HSE06 on r2SCAN geometries predicts that an O atom (bonded to 3 In and 1 Zn; 3.52 Å from the defect) at an O vacancy (charge +2; the missing O was bonded to 1 In and 2 Ga; nearest metals Ga at 1.9 Å, Ga at 2.2 Å, In at 2.3 Å, Zn at 2.8 Å and Zn at 2.9 Å) in amorphous InGaZnO4 (remark: such values missed their lab check; a learned potential made the glass; the sign means little, as η is near 1) has a ¹⁷O NMR quadrupolar coupling parameter C_Q of -2.68 MHz. DFT (r2SCAN) predicts that Y on In's site in zinc-blende InAs (space group F-43m) (neutral) has an Y off-centering distance d_off of 0.00 Å. B2GP-PLYP-D3(BJ)//ωB97X-D3(BJ) predicts that H⁻ production by DEA to gas-phase MoHCl₂ with MoCl₂ as the neutral fragment (remark: not checked against measurements) has a thermochemical reaction threshold ΔE(0 K) of 1.91 eV. r2SCAN+rVV10 predicts that a vanadium atom occupying a B lattice site in hexagonal boron nitride has a shortest V–N separation, defect charge -1 of 1.94 Å and a vanadium displacement from the lattice site in the -1 charge state of 1.24 Å.